Calculated properties

gas-phase dissociative electron attachment e⁻ + PMe2(SiMe3) → PMe(SiMe3) + CH3⁻ by B2GP-PLYP-D3(BJ)//ωB97X-D3(BJ) (remark: not checked against measurements) → Eth (thermochemical, 0 K) 3.01 eV
bare Si(111), with adatoms and rest atoms (2×2), Br atom (bonded to Si of the surface) of reacted HBr (split into Br (on Si) and H (on Si)), coverage 0.65 per nm² by r2SCAN on r2SCAN+rVV10 geometries (remark: the real surface's full reconstruction is left out; other products may be lower) → Q_Bader of Br (ground state) -0.68 e, Bader charge of Br with the core hole (hole charge included) 0.02 e, Bader electron gain ΔN of the adsorbate in response to core ionization (overestimates the transferred charge) 0.30
WS2, knocked-on sulfur atom, 2H stacking, PKA with 3 bonded W, 150-atom cell, 0 K, lattice from r2SCAN+rVV10, launched along [-1 0.24 0.76 0.03] (38° from a bonded neighbour), path 0.9 Å from the S atom 3.0 Å in front, one trajectory with 20.6 eV recoil energy by r2SCAN meta-GGA (remark: not checked against measurements) → total formation energy of the relaxed residual defects 7.16 eV
2H-stacked WSe2 (P63/mmc) in which rhenium substitutes for 3.12% of the tungsten atoms (impurity density 5.0×10²⁰ cm⁻³), 3D bulk layered phase, charge-neutral ordered dopants, undoped r2SCAN+rVV10 cell, mm2 dopant site, no spin-orbit by LAK on r2SCAN+rVV10 geometries (remark: not checked against measurements; another form is close in energy, and other methods may prefer it) → dopant scattering strength for electrons 0.02 eV from the band edge at scattering vector 1.10 Å⁻¹, as rms matrix element times cell volume 28 eV Å³
a-Ta2O5 functionalized with OH at 4.7 groups/nm², O atom (in C6H15O3Ti; bonded to C and Ti; one of 2 alike) of the adsorbed product of the step O-Ti(OiPr)3* + H2O → O-Ti(OH)(OiPr)2* + iPrOH (earlier: Ti(OiPr)4 binds at O-H and loses OiPr as iPrOH), surface coverage 0.79 nm⁻² by r2SCAN ΔSCF on r2SCAN+rVV10 geometries (remark: its lab check passed, but had no case like this; one small patch, and a learned potential made the glass; the surface is metastable, as it has a lower form; the product may have lower forms) → binding energy Eb of the oxygen 1s level with respect to the vacuum level of the surface without adsorbates (calibrated to one measured line) 535.54 eV, O 1s core-level shift with respect to the substrate line 0.31 eV, O 1s XPS shift due to initial-state effects, measured from the substrate's own peak -0.18 eV, final-state contribution to the O 1s core-level shift relative to the substrate peak 0.49 eV
a-In-Ga-O (cation ratio In:Ga = 1:5), Ga atom (neighbours O at 1.83, 1.90, 2.12 and 2.24 Å; H at 1.58 Å; nearest metal Ga at 2.88 Å; 1.58 Å from the defect) at an O vacancy holding two H (charge +2; as one H on metal and a hydroxyl; the missing O was bonded to 3 Ga; nearest metals Ga at 1.9 Å, Ga at 2.2 Å, Ga at 2.3 Å, In at 3.5 Å and Ga at 3.7 Å) by r2SCAN ΔSCF (remark: not checked against measurements; a learned potential made the glass; without the cell's charged background, about 0.2 eV higher per unit of positive charge) → Ga 2p BE shift vs. mean Ga BE of the defect-free film 0.19 eV
V_O+H near the interface of the HfO2/SiO2/Si(001) stack (model 2), 1.0 Å inside the amorphous SiO2 layer from interface 1, the top (001) Si face by r2SCAN meta-GGA (remark: one site in one model; this method missed its lab check) → Si–H interatomic distance, q = 0 1.466 Å, harmonic Si-H stretching-mode wavenumber (q = 0) 2271 cm-1, anharmonic Si-H stretch wavenumber, charge state 0 2199 cm-1, harmonic Si-D stretch wavenumber at charge state 0 1634 cm-1, anharmonic Si-deuterium stretching vibrational frequency in the 0 charge state 1596 cm-1
one Ar atom on free-standing monolayer 1H-WS2 with a vacancy of one W and three of its S neighbours (cut from the upper face), in its physisorption potential well on the upper side by r2SCAN+rVV10 (remark: the defect has reconstructed, with an atom moved to another site) → z coordinate above the sheet's mid-plane 3.01 Å, lateral distance from the defect center 1.79 Å, Bader charge q on the Ar atom -0.01 e, nearest-neighbor distance from guest Ar to sheet W 4.17 Å, nearest-neighbor distance from guest Ar to sheet S 3.76 Å, maximum displacement of the membrane atoms 2.35 Å
bare AlN(10-10) surface, C atom (in CH3; bonded to 3 H, and to Al of the surface) of reacted AlMe2(OiPr) (split into C4H10AlO (on Al and N) and CH3 (on Al)), surface coverage 0.59 nm⁻² by HSE06 ΔSCF on r2SCAN+rVV10 geometries (remark: not checked against measurements; other products may be lower) → C 1s binding energy shift relative to C bonded to 3 H and Al in gas-phase AlMe2(OiPr) -1.92 eV
a-Ga-Zn-O (cation ratio Ga:Zn = 1:2), O atom (bonded to 1 Ga and 2 Zn; 3.04 Å from the defect) at an O vacancy (charge 0; the missing O was bonded to 1 Ga and 2 Zn; nearest metals Zn at 1.6 Å, Zn at 1.6 Å, Ga at 1.6 Å, Zn at 3.3 Å and Zn at 3.4 Å) by HSE06 on r2SCAN geometries (remark: such values missed their lab check; a learned potential made the glass; the sign means little, as η is near 1) → ¹⁷O quadrupolar coupling constant C_Q 5.33 MHz
Cl loss from adsorbed AlCl3 to give AlCl2* and Cl* on the Al/Co termination of CoAl(110) after preadsorption of 6.6 CO/nm², surface cell area 0.91 nm² by rev-vdW-DF2 (remark: the saddle has no imaginary mode on a rigid slab; the layer rearranges into a higher form than its reference, and a lower one may exist) → length of the breaking Al-Cl bond in the transition state 4.19 Å, net Bader charge of the adsorbate at the transition state -0.27 e, ZPE correction to the forward barrier -0.01 eV
NH2 on wurtzite ZnO(0001) fluorinated with 5.6 nm⁻² bridging F, molecularly adsorbed at 0.92 per nm² by HSE06-D3//r2SCAN+rVV10 (remark: not checked against measurements; the gap nearly closes, so it's sensitive to the cell and method; the slab has an unscreened polarization field) → Ead (negative values indicate attraction to the surface) -0.46 eV
reaction Ti(CH3)Cl3* → TiCl3* + CH3* on Al-terminated γ-TiAl(110) precovered with 6.6 C2H5 per nm², surface cell area 1.37 nm² by harmonic transition-state theory on rev-vdW-DF2 (remark: this method missed its lab check on clean surfaces' barriers; the barrier may be far too high, as the path may not begin at the reactant's lowest pose; the surface itself rearranges; the layer rearranges into a higher form than its reference, and a lower one may exist; may include a further rebuilding of the surface; may be too fast, as any rise to the separated fragments isn't counted) → log10 of the reactive sticking probability at 300 °C, assuming no blocking by the layer -29.6
wurtzite GaN in P63mc, Fe on Ga's site next to interstitial N, charge 0, spin 2, about Cs symmetry, nucleus: Ga with 4 N at 1.94 to 1.96 Å, 3.16 Å from the atom with the most spin, mean of 2 alike by PBEsol on HSE06 geometries (remark: the isotropic part lacks core polarization) → Fermi contact term for ⁶⁹Ga 13.4 MHz, b(⁶⁹Ga) (axial hf term, A∥ = a + 2b) 1.16 MHz
β-phase Si3N4 (10-10) surface functionalized with NH2 at 4.5 groups/nm² and NH at 4.5 groups/nm², etch step (*N)2SiF2 + H2O(g) → (*N)SiF2(OH) + *NH (H2O breaking the Si-N back bond; once the site has reacted with 1 HF), 1.32 nm² surface cell by HSE06-D3(BJ)//r2SCAN+rVV10 with a CCSD(T) cluster correction (remark: r2SCAN+rVV10 missed its lab check on barriers; a lower path may exist) → activation energy from the adsorbed state 2.20 eV, transition state energy ETS referenced to the free reactants 1.55 eV, reverse activation barrier 1.89 eV
gaseous Zr(SH)3, name: tris(sulfanyl)zirconium by binary-encounter-Bethe (BEB) theory on G0W0 levels//ωB97X-D3(BJ) (remark: not checked against measurements) → total electron-impact ionization cross section Q_ion(50 eV) 17.9 Å², total electron-impact ionization cross section Q_ion(70 eV) 18.0 Å², total electron-impact ionization cross section Q_ion(100 eV) 16.7 Å², total electron-impact ionization cross section Q_ion(200 eV) 12.5 Å², total electron-impact ionization cross section Q_ion(500 eV) 6.99 Å², total electron-impact ionization cross section Q_ion(1000 eV) 4.16 Å²
Al2Sc in No. 227, Al monovacancy paired with an O interstitial by r2SCAN meta-GGA → relaxation volume in a 192-site supercell 2.5 Å^3, minimum interatomic distance between the defect atom and Al 1.82 Å, O–vacancy-centre distance 1.76 Å
NbC in No. 225, vacancy-mediated migration of Hf, occupying the Nb lattice site, associated with a missing Nb atom by PBEsol on r2SCAN geometries (remark: the same calculation in r2SCAN missed its lab check; the ideal crystal is unstable in this method) → activation energy for diffusion with a frozen-in vacancy concentration 5.44 eV
amorphous multicomponent oxide with In, Ga and Zn cations in a mole ratio of 3:1:1, Ga atom (bonded to 5 O; 3.18 Å from the defect) at an O vacancy holding one H (charge +1; as H on metal; the missing O was bonded to 3 In and 1 Zn; nearest metals In at 2.1 Å, In at 2.2 Å, Zn at 2.2 Å, In at 2.4 Å and Ga at 2.9 Å) by r2SCAN meta-GGA (remark: such values missed their lab check; a learned potential made the glass) → ⁷¹Ga NMR quadrupolar coupling parameter C_Q 10.5 MHz, η (EFG) 0.78
quartz (SiO2) in No. 154, Si monovacancy paired with S at the O position, charge +1, spin 1/2, about C1 symmetry, nucleus: Si with 4 O at 1.59 to 1.64 Å, 2.99 Å from the atom with the most spin by PBEsol on HSE06 geometries (remark: this charge is never the stable one; the isotropic part lacks core polarization) → ²⁹Si Fermi contact term 11.7 MHz, axial component b of the ²⁹Si hyperfine tensor (A∥ = a + 2b) -1.67 MHz
protonolysis reaction Mo(CH2CHCH2)4(g) + CH3OH(g) → Mo(CH2CHCH2)3(CH3O)(g) + CH3CHCH2(g) by ωB97X-D3(BJ) → newly formed Mo–O bond distance in product 1 1.95 Å, Mayer bond order between the newly bonded Mo and O atoms in the first product 0.88, partial atomic charge (Hirshfeld) on Mo in product 1 0.58 e, new H–C bond length in the second product 1.10 Å, MBO(H–C) for the new bond in the second product 0.96
a-In-Zn-O (cation ratio In:Zn = 1:5), 11 non-hydroxyl O atoms (those within 4 Å of the defect) at interstitial H (charge -1; as a hydroxyl; nearest metals Zn at 2.3 Å, Zn at 2.3 Å, Zn at 2.5 Å, Zn at 2.5 Å and In at 2.6 Å) by r2SCAN meta-GGA (remark: not checked against measurements; a learned potential made the glass; it may ionize in a larger cell; metals trap two of the electrons, and in HSE06 such forms are almost never as stable as charge +1; without the cell's charged background, about 0.2 eV higher per unit of positive charge) → initial-state contribution to the mean oxygen 1s binding-energy shift from the same atoms in the absence of the defect 0.00 eV
aqueous conversion of [Cu(C9H6NO)(H2O)] (distorted T-shaped, singlet, ligand bound by 1 phenolic O and 1 ring N) to [Cu(C9H7NO)(OH)] (T-shaped, singlet, ligand bound by 1 phenolic OH and 1 ring N, protonated at coordinated phenolic O), balanced by liquid water; ligand, in any protonation state: 8-hydroxyquinolinate by ωB97M-V/SMD//B3LYP-D4 with no outer waters (remark: not checked against measurements) → ΔG° at 25 °C 12.3 kJ mol⁻¹
Nb3Al in No. 223, freestanding [111]-oriented nanowire, 0.45 nm in diameter,, wire stoichiometry Al2Nb6, 8 atoms in the 1D unit cell by PBEsol on rescaled r2SCAN geometries (remark: this method missed its lab check on elements' work functions; partly reconstructed from the ideal cut) → electron work function 3.63 eV
otherwise H-saturated 4H-SiC(11-20), reaction H(g) + CH3* → CH4(g) (abstraction by a radical) at a surface Si atom, with an H-terminated C neighbour, 1.07 nm² supercell by HSE06-D3(BJ)//r2SCAN+rVV10 (remark: not checked against measurements) → adsorption energy before reaction (negative if bound) -0.01 eV, reaction energy to the adsorbed product state, referenced to the separated reactants, before desorption -1.05 eV, energy of desorption of the gaseous product 0.16 eV
gas-phase dissociative electron attachment e⁻ + Ti(OMe)4(OMe2) → Ti(OMe)4⁻ + Me2O by r2SCAN-D4//ωB97X-D3(BJ) (remark: not checked against measurements) → Eth (thermochemical, 0 K) 0.33 eV
F occupying the oxygen site in amorphous 1:2:1 In-Ga-Zn oxide, charge state +1, F⁻ ion bound to Zn (2.00 Å), Zn (2.03 Å) and Zn (2.11 Å) by r2SCAN meta-GGA (remark: a learned potential made the glass) → highest defect-mode frequency in the harmonic, fixed-host approximation 363 cm-1, Bader partial charge on that fluorine -0.79 e
an intermediate of the gas-phase oxidative addition Ru(acac)2(CO) + HI → RuH(acac)2I(CO), singlet, with both the old and the new bonds; acac: acetylacetonate by ωB97X-D3(BJ) → ΔS(298 K, 1 bar) relative to separated reactants -143.4 J/(mol K), Hirshfeld charge of the first reactant fragment 0.02 e
gaseous TeO2Br, name: bromodioxotellurium by G0W0@ωB97X-D3(BJ)//ωB97X-D3(BJ) (remark: not checked against measurements) → EB of occupied level 19 (numbered from the HOMO, degenerate levels grouped) 29.5 eV, EB of occupied level 20 (numbered from the HOMO, degenerate levels grouped) 30.0 eV, EB of occupied level 21 (numbered from the HOMO, degenerate levels grouped) 30.8 eV
aqueous acid attack by H3O⁺ on cluster-modeled SiO2 (Si(OSiH3)F2-OSiH3) with hydrolytic Si-O bond rupture, associative attack at 1 molar etchant, with 4 more water molecules included explicitly by ωB97M-V/SMD//B3LYP-D4 (remark: this method missed its lab check; probably too high, as the hydronium must stay beside the bond) → gas-phase electronic energy component of the Gibbs free energy of activation at 25 °C 88.6 kJ mol⁻¹, ΔΔG‡_solv (continuum model, 25 °C) -80.3 kJ mol⁻¹, ZPE correction to the activation free energy at 25 °C -2.7 kJ mol⁻¹, thermal enthalpy part of the Gibbs energy barrier at 25 °C -3.5 kJ mol⁻¹, −TΔS‡ at 25 °C 63.1 kJ mol⁻¹
Ru in No. 194, Cu on one Ru site paired with Cl displaced from the center of a second, vacant Ru site, 96-atom host supercell by r2SCAN meta-GGA (remark: this method missed its lab check on indium's pairs in Cu and Ag; may include binding to the vacancy beside Cl) → binding energy of the lowest-energy configuration found (positive = attractive) 0.395 eV
intermediate in the aqueous cleavage of the Ge-O bond of GeH3-OH by acid hydrolysis with H3O⁺, 3 further explicit waters, etchant at 1 mol/L, associative path; at this point: adduct by B3LYP-D4/C-PCM → interatomic distance r(Ge-O) for the bond to the departing group 2.138 Å